Calculated properties

CaAgAsS4 (I-4), I-4 ordering, 78% unlike pairs; PBEsol (remark: doubtful: the cells may differ in a second way, such as a distortion that only some of them made, so their differences needn't come from the stated change); E_rel (reference: I-4 ordering, 100% unlike pairs): -14.07 meV atom⁻¹
KGaGeO4 (I-4), I-4 ordering, 33% unlike pairs; r2SCAN; E_rel (reference: I-4 ordering, 100% unlike pairs): 69.06 meV atom⁻¹
K2InGaTe4 (I-4), I-4 order with 33% unlike pairs; PET-MAD-S 1.6 (machine-learned potential) (remark: doubtful: the cells may differ in a second way, such as a distortion that only some of them made, so their differences needn't come from the stated change); E_rel (reference: I-4 ordering, 100% unlike pairs): -1.771 meV atom⁻¹
CsRbOsO4 (I-4), I-4 ordering, 78% unlike pairs; HSE06; E_rel (reference: I-4 ordering, 100% unlike pairs): -0.781 meV atom⁻¹
KNaCdSnS4 (I-4), I-4 ordering, 33% unlike pairs; WC (remark: doubtful: it includes the strain energy of another functional's geometry); E_rel (reference: I-4 ordering, 100% unlike pairs): 117.0 meV atom⁻¹
BeNaAgSiSe4 (I-4), I-4 ordering, 33% unlike pairs; PBEsol; E_rel (reference: I-4 ordering, 100% unlike pairs): 82.22 meV atom⁻¹
LiBGeS4 (I-4), I-4 ordering, 78% unlike pairs; PET-OMat-S+D3(BJ) (machine-learned potential); E_rel (reference: I-4 ordering, 100% unlike pairs): 31.09 meV atom⁻¹
NaAgGaAlO4 (I-4), I-4 order with 33% unlike pairs; SevenNet-l3i5 (machine-learned potential); E_rel (reference: I-4 ordering, 100% unlike pairs): -1.506 meV atom⁻¹